Q: What does PBE give for the potassium strontium bromide KSrBr3 [P4/mbm, no. 127]?
A: The lowest Γ-point phonon frequency excluding acoustic modes (imaginary reported as negative) is -34.20 cm⁻¹, the direction-averaged optical dielectric constant is 2.724, the zero-frequency electronic refractive index (directional average) is 1.651 and the birefringence (n_e − n_o) is 0.008.

Task: estimate the PET-MAD-S 1.6 (machine-learned potential) result for Hg5Se4Te [I-4m2, no. 119].
Answer: lowest Γ-point phonon frequency excluding acoustic modes (imaginary reported as negative) 21.66 cm⁻¹